Calculated properties

formula; symmetry; case; functional; remark; result
hexagonal Al₂FeSi; P6₃/mmc; -; r²SCAN; -; magnetization M 0.00 Bohr magnetons per atom
hexagonal B₂OsRu; P6̄m2; -; r²SCAN; -; "shear modulus 215 GPa; Young's modulus 535 GPa"
monoclinic Bi₉Lu₆PbTe₂₄; Cm; -; RPBE; on (001); "RPBE electric double-layer capacitance 10.3 μF/cm²; PZC (RPBE) 0.91 V"
tetragonal GeHf₁₆Mg₁₅N₃₂; P4̄m2; -; r²SCANh; -; formation energy from the elements -1.62 eV/atom
monoclinic As₇Te₂Zn₁₂; Cm; -; r²SCAN; -; average volume per atom 21.9 Å3/atom
Cs20IrAs3S16F8; C2; -; r²SCAN; -; formation energy from the elements -1.59 eV/atom
tetragonal BaP₂Si; I4̄2d; -; HSE06; -; "calculated smallest valence-to-conduction band separation at the same k-point 1.51 eV; calculated band gap including spin-orbit coupling 1.51 eV"
tetragonal CuSe₂Ta₈; P4̄m2; -; r²SCAN; -; formation energy from the elements -0.14 eV/atom
monoclinic HfN₃Ti₂; C2/m; compare: mixture; BEEF-vdW; -; "BEEF-vdW formation energy -1.609 eV/atom; BEEF-vdW ensemble standard deviation of the formation energy 0.232 eV/atom; ensemble spread of the energy of decomposition into competing phases 9 meV per atom; proportion of ensemble members predicting it to be more stable than the competing-phase mixture 0.00 %"
triclinic Ge₄MgNi₈Zn₁₁; P1; -; r²SCAN+rVV10; -; magnetization M 0.00 Bohr magnetons per atom
hexagonal LiO₈Pa₃; P6̄2c; -; r²SCAN; -; average volume per atom 14.9 Å3/atom
monoclinic O₇P₂V; C2/c; (001) surface; r²SCAN; -; surface energy 0.83 J/m²
monoclinic C₃Ti₂V; C2/m; -; r²SCAN; -; B_0 283 GPa
rhombohedral vanadium disulfide; R3̄m; -; r²SCAN+rVV10; -; "largest atomic magnetic moment 1.45 Bohr magnetons; saturation magnetization 0.17 T; FM stabilisation energy against the most favourable competing order 2 meV per magnetic atom"
rhombohedral Ag₁₄Ba₂Pd₃; R3̄m; (213̄1) surface; r²SCAN; -; surface energy 0.95 J/m²
Ti3Pd2AuBN2; P2/m; -; r²SCAN; -; average volume per atom 11.9 Å3/atom